Computed values

Within DFT (PBEsol), a (001)-oriented surface of HfMoN₂O₂ (space group C2/m, #12) (t_film = 13.0 Å) is found to have a γ_surf of 0.64 J/m2.
Within DFT (PBEsol), a (111)-oriented surface of Ni (nickel) (t_film = 8.0 Å) is found to have a γ_surf of 2.31 J/m2. Measurements on Ni (Fm-3m) find a mean surface energy of 2.28 J/m² (solid-vapor surface).